Calculated properties

Within r2SCAN+rVV10, Hg1 Se4 Si1 Sr1 [Ama2, no. 40] is found to have a net magnetic moment of 0.0 μB per atom.